DFT results

Fe5Ni7 (C2/m) by DFT (r2SCAN) → ΔHf -0.05 eV per atom